Simulation summary

[PBEsol] Cd4MgSTe4 [R3m]: elastic constant C13 = 29.57 GPa, elastic constant C33 = 69.98 GPa, elastic constant C44 = 11.61 GPa, Poisson's ratio (Hill average) = 0.354, longitudinal speed of sound in a polycrystal = 3.391 km/s, transverse speed of sound in a polycrystal = 1.612 km/s